Within r2SCAN+rVV10, Pm-3m FeNi3(110) on F-43m AlAs(110) is found to have a shortest nearest-neighbour distance across the interface of 2.25 Å and a dipole potential step across the interface of -0.227 eV.